Simulation summary

ZrHfSrBaO₆ (P2₁, #4), T = 300 K by DFT-r2SCAN -> phonon frequency at which cumulative κ_lat reaches 50% of the total 121 cm-1, phonon frequency at which cumulative κ_lat reaches 90% of the total 345 cm-1
SnGe3 (P-4m2), at 600 K by DFT-r2SCAN -> phonon frequency at which cumulative κ_lat reaches 50% of the total 46 cm-1, phonon frequency at which cumulative κ_lat reaches 90% of the total 110 cm-1